Within HSE06, orthorhombic Ti₂AgAl₃ [Cmmm, orthorhombic] (+0.75% biaxial strain in the (010) plane) is found to have a calculated bandgap energy of 0.00 eV.
cubic TiFeIrZn [F4̄3m, cubic] was studied in GGA-PBEsol, where its calculated bandgap energy equals 0.00 eV.
Within r²SCAN, orthorhombic CaAl₂Se₃S [Ccc2, orthorhombic] (remark: doubtful) is found to have an electron effective mass m* of 0.48 m_e.
Within GGA-PBEsol, rhombohedral ordered LiMg₀.₅Zn₀.₅N [R3m, rhombohedral] (+1.5% shear strain between [11-20] and [1-100]) is found to have an E(ε) − E(0) of 0.603 meV/atom and a stress in shear of 1.306 GPa.
Within LDA, cubic Rb₃TeF [Pm3̄m, cubic] (+1% biaxial strain in the (001) plane) is found to have a calculated lowest direct bandgap of 2.133 eV.
tetragonal BaCaZn [P4/mmm, tetragonal] was studied in r²SCAN+SOC, where its electronic density of states near the Fermi level (within about 0.2 eV) equals 0.831 states/eV per atom.
Within PET-OMat-S (machine-learned potential), tetragonal ordered Hg₀.₅Zn₀.₅Te [P4̄m2, tetragonal] (+3% biaxial strain in the (001) plane) is found to have a mean atomic volume of 33.8 Å^3/atom.
KBeBr3 [Cmc21] was studied in MS1, where its formation energy equals -1.48 eV/atom.